Simulation summary

According to r²SCAN, a neutral N vacancy in Sr2FeN2 in P-1 (N-rich) has a ΔEf of 2.30 eV. According to r²SCAN, a neutral N vacancy in Ti4BeN2 in Cmcm (N-rich) has a ΔEf of 4.75 eV. At the r²SCAN level, a neutral gold vacancy defect in AuBaSn₃ in I4mm (at the Au-rich extreme) shows a ΔEf of 1.16 eV. At the HSE06 level, a neutral oxygen vacancy defect in Ge₂MgO₇Sr₂ in P4̄2₁m (at the O-rich extreme) shows a ΔEf of 3.54 eV. According to HSE06, a neutral O vacancy in Sr2MgTeO6 in C2/m (O-rich) has a ΔEf of 3.58 eV. According to r²SCAN+rVV10, a neutral oxygen vacancy defect in lead-tin yellow type I (Pb₂SnO₄) in P4₂/mbc (at the O-rich extreme) has a ΔEf of 4.02 eV. At the r²SCAN+rVV10 level, a neutral zirconium vacancy defect in Ag₃Te₄Zr in P4̄3m (at the Zr-rich extreme) shows a ΔEf of 4.14 eV. At the r²SCAN+rVV10 level, a neutral tellurium vacancy defect in Al₂Bi₂Cd₃Te₃ in R3m (at the Te-rich extreme) shows a ΔEf of 2.55 eV. At the r²SCAN level, a neutral barium vacancy defect in BaPd₅ in P6/mmm (at the Ba-rich extreme) shows a ΔEf of 4.87 eV. At the r²SCAN level, a neutral copper vacancy defect in Cu₄Si₄ThU in P4/mmm (at the Cu-rich extreme) shows a ΔEf of 1.04 eV. According to r²SCAN, a neutral sulfur vacancy defect in In₂Pd₈S in P4/mmm (at the S-rich extreme) has a ΔEf of 1.96 eV. According to r²SCAN, a neutral copper vacancy defect in AgCu₃ in P4/nmm (at the Cu-rich extreme) has a ΔEf of 0.78 eV. According to r²SCAN+rVV10, a neutral tin vacancy defect in H₃NRb₂Sn₂ in P2₁/c (at the Sn-rich extreme) has a ΔEf of 1.63 eV. According to r²SCAN+rVV10, a neutral indium vacancy defect in TlSe-type thallium indium selenide (at the In-rich extreme) has a ΔEf of 3.33 eV. According to r²SCAN+rVV10, a neutral In vacancy in AgIn2AsS2 in I-4m2 (In-rich) has a ΔEf of 3.43 eV. According to r²SCAN+rVV10, a neutral selenium vacancy defect in BeHgSe₂ in I4̄2d (at the Se-rich extreme) has a ΔEf of 2.11 eV. At the r²SCAN level, a neutral nitrogen vacancy defect in Mg₃N₄SiSr in I4₁/a (at the N-rich extreme) shows a ΔEf of 4.43 eV. At the r²SCAN+rVV10 level, a neutral tellurium vacancy defect in Ag₂CuTaTe₄ in P4̄2m (at the Te-rich extreme) shows a ΔEf of 2.80 eV. At the r²SCAN level, a neutral manganese vacancy defect in Al₁₃Mn₂ in P1̄ (at the Mn-rich extreme) shows a ΔEf of 1.68 eV. According to r²SCAN, a neutral oxygen vacancy defect in BiNi₂O₆Sc in R3 (at the O-rich extreme) has a ΔEf of 2.01 eV. At the r²SCAN+rVV10 level, a neutral O vacancy in SrGa2O(BO3)2 in R-3c (O-rich) shows a ΔEf of 3.17 eV. At the r²SCAN+U level, a neutral nickel vacancy defect in murdochite-type MnNi₆O₈ (at the Ni-rich extreme) shows a ΔEf of 3.97 eV. At the r²SCAN level, a neutral sulfur vacancy defect in K₃S₃Si in C2/m (at the S-rich extreme) shows a ΔEf of 3.42 eV. At the r²SCAN+U level, a neutral nickel vacancy defect in AsBiNiO₅ in P2₁/c (at the Ni-rich extreme) shows a ΔEf of 5.27 eV. At the r²SCAN level, a neutral In vacancy in Ti3NbIn2N2 in P3m1 (In-rich) shows a ΔEf of 1.57 eV. According to r²SCANh, a neutral bismuth vacancy defect in BaBi₂O₆ in P3̄1m (at the Bi-rich extreme) has a ΔEf of 6.61 eV. At the r²SCAN level, a neutral oxygen vacancy defect in BaO₁₂Sr₃Ti₄ in P4/mmm (at the O-rich extreme) shows a ΔEf of 4.69 eV. According to r²SCAN, a neutral tellurium vacancy defect in Cd₂Mg₂SeTe₃ in C2 (at the Te-rich extreme) has a ΔEf of 3.12 eV. According to r²SCAN, a neutral S vacancy in SrPm4S5 in R-3m (S-rich) has a ΔEf of 4.63 eV. According to r²SCAN+U, a neutral oxygen vacancy defect in BBiNi₂O₁₀P₂ in P2₁/m (at the O-rich extreme) has a ΔEf of 4.76 eV. At the r²SCAN level, a neutral Mn vacancy in L10 MnPd in P4/mmm (Mn-rich) shows a ΔEf of 1.51 eV. According to r²SCAN, a neutral oxygen vacancy defect in double perovskite Ba₂MgO₆U (at the O-rich extreme) has a ΔEf of 4.69 eV.